crystal; system; theory; remark; isotropic ¹⁷O hyperfine constant a_iso [MHz]; oxygen-17 principal hyperfine parameter A of smallest magnitude [MHz]; principal value of A(¹⁷O) with the second-largest magnitude [MHz]; largest-magnitude ¹⁷O A-tensor principal component [MHz]
amorphous InGaZnO4 with a low mass density of 4.75 g cm⁻³; "O atom (neighbours Ga at 1.85 Å (which has 3 O), Ga at 1.90 Å (4 O), Zn at 2.07 Å (4 O); 3.34 Å from the defect) at an O vacancy holding one H (charge 0; as H on metal; the missing O was bonded to 2 In, 1 Ga and 1 Zn; nearest metals In at 1.9 Å, In at 2.5 Å, Zn at 2.6 Å, Ga at 2.9 Å and Zn at 3.4 Å)"; HSE06 on r²SCAN geometries; "not checked against measurements; a learned potential made the glass; it may ionize in a larger cell; this form is never the stable one in HSE06"; -98.0; -88.0; -89.0; -118
amorphous In-Zn mixed oxide with a molar In-to-Zn ratio of 5:1; "O atom (neighbours Zn at 1.85 Å (which has 3 O), Zn at 1.98 Å (4 O), In at 2.08 Å (4 O); 2.38 Å from the defect) with the most spin in its sphere at interstitial H (charge 0; as H on metal; nearest metals Zn at 1.8 Å, In at 2.2 Å, In at 2.8 Å, In at 3.0 Å and Zn at 3.1 Å)"; r2SCAN meta-GGA; "a learned potential made the glass; the structure isn't a minimum in HSE06; this form is never the stable one in HSE06"; -30.0; 18.0; 19.0; -125
amorphous Ga-Zn mixed oxide with a molar Ga-to-Zn ratio of 1:5; "O atom (neighbours Zn at 1.96 Å (which has 3 O), Zn at 1.99 Å (4 O), Zn at 2.00 Å (4 O), Zn at 2.01 Å (4 O); 2.19 Å from the defect) at an O vacancy holding one H (charge 0; as H on metal; the missing O was bonded to 4 Zn; nearest metals Zn at 1.8 Å, Zn at 1.9 Å, Zn at 2.1 Å, Zn at 2.4 Å and Zn at 3.6 Å)"; HSE06 on r²SCAN geometries; "not checked against measurements; a learned potential made the glass; this form is never the stable one in HSE06"; -79.0; -67.0; -68.0; -102
amorphous Ga-Zn oxide (Ga:Zn = 1:1); "O atom (neighbours Ga at 1.85 Å (which has 4 O), Ga at 1.90 Å (4 O), Ga at 1.93 Å (3 O); 3.18 Å from the defect) at an O vacancy holding one H (charge 0; as H on metal; the missing O was bonded to 1 Ga and 3 Zn; nearest metals Zn at 1.8 Å, Zn at 1.9 Å, Ga at 1.9 Å, Ga at 2.9 Å and Zn at 3.0 Å)"; HSE06 on r²SCAN geometries; "not checked against measurements; a learned potential made the glass; it may ionize in a larger cell; this form is never the stable one in HSE06"; -119; -110; -111; -135